Computed values

Formula & Symmetry & Theory & Result \\
\hline
tetragonal copper gallium aluminum selenide (CuGaAl4Se8) & #81 & DFT-r2SCAN & volume 23.8 Å³/atom \\
rhombohedral intermetallic Ca3LaIn4 & #166 & r2SCAN+rVV10 & compression modulus 44 GPa \\
monoclinic erbium niobium oxide (ErNbO4) & #15 & DFT-r2SCAN & compression modulus 161 GPa \\
cubic bismuth platinum telluride (BiPtTe) & #198 & DFT-r2SCAN & r2SCAN resistivity of a square wire of width 8 nm at 300 K 66.3 micro-ohm cm \\